First-principles data

C$_{5}$Hf$_{2}$MoZr$_{2}$ (space group R3m) by r²SCAN -> a-axis lattice constant 3.257 angstrom, lattice parameter c 39.86 angstrom
V4MoCr3 (space group Pmmm) by r²SCAN -> a-axis lattice constant 2.948 angstrom, lattice parameter b 4.177 angstrom, lattice parameter c 8.263 angstrom
CN (space group Pnnm), Se-on-C substitution, 6.25% Se doping by HSE -> a-axis lattice constant 3.920 angstrom, lattice parameter b 5.638 angstrom, lattice parameter c 2.382 angstrom, average bond length at the dopant site (4 nearest neighbors) 1.835 angstrom, relative change in volume per atom 8.405 %
Cu$_{4}$YZn$_{2}$ (space group I4/mmm) by r²SCAN -> a-axis lattice constant 6.394 angstrom, lattice parameter c 4.943 angstrom, calculated density 7.787 g/cm^3, average nearest-neighbor distance ⟨d$_{NN}$⟩ 2.493 angstrom, separation of the closest pair of atoms 2.426 angstrom
BeLa$_{3}$LuS$_{7}$ (space group P6$_{3}$), P-on-S substitution (site 1 of 3), 1 of 14 replaced by r²SCAN -> a-axis lattice constant 10.27 angstrom, lattice parameter c 6.269 angstrom, average distance from the dopant site to its nearest neighbor 2.159 angstrom, relative change in volume per atom 0.784 %
CdMgO$_{3}$Zn (space group C2/m), Y-on-Mg substitution, 1 of 6 replaced by r²SCAN -> a-axis lattice constant 14.03 angstrom, lattice parameter b 3.114 angstrom, lattice parameter c 6.310 angstrom, average bond length at the dopant site (6 nearest neighbors) 2.277 angstrom, relative change in volume per atom 3.697 %
C$_{3}$HfNb$_{4}$ (space group P6$_{3}$/mmc), Zr-on-Hf substitution, 25% Zr doping by r²SCAN -> a-axis lattice constant 3.152 angstrom, lattice parameter c 25.59 angstrom, average bond length at the dopant site (12 nearest neighbors) 3.169 angstrom, relative change in volume per atom 0.192 %
C54 Si$_{2}$Ti (space group Fddd), In-on-Si substitution, 1 of 24 replaced by r²SCAN -> a-axis lattice constant 4.816 angstrom, lattice parameter b 8.284 angstrom, lattice parameter c 8.585 angstrom, average bond length at the dopant site (10 nearest neighbors) 2.759 angstrom, relative change in volume per atom 2.260 %
YMn2O6 (space group P-31m), V substituting for Mn, 1 in 6 by r²SCAN -> a-axis lattice constant 4.896 angstrom, lattice parameter c 4.861 angstrom, average bond length at the dopant site (6 nearest neighbors) 1.863 angstrom, relative change in volume per atom 0.399 %
AlB2-type B$_{2}$Nb, As-on-Nb substitution, 1 of 8 replaced by GGA-PBEsol -> a-axis lattice constant 3.095 angstrom, lattice parameter c 3.347 angstrom, average bond length at the dopant site (12 nearest neighbors) 2.492 angstrom, relative change in volume per atom 1.702 %
MgScZr$_{2}$ (space group Pmm2) by r²SCAN -> a-axis lattice constant 3.244 angstrom, lattice parameter b 4.410 angstrom, lattice parameter c 6.543 angstrom
In6AlP6As (space group R3m), Ga substituting for In (site 1 of 6), 1 in 18 by r²SCAN -> a-axis lattice constant 4.135 angstrom, lattice parameter c 71.03 angstrom, average bond length at the dopant site (4 nearest neighbors) 2.396 angstrom, relative change in volume per atom -1.127 %